## zinc-blende silicon carbide
PBE results
energy of mixing from C and Si in the Fd-3m structure: -244.7 meV/atom

## tetragonal SiC3 (P-4m2)
LDA results
remark: doubtful: the cell and its end members may not have kept one structure
energy of mixing from C and Si in the Fd-3m structure: 408.8 meV/atom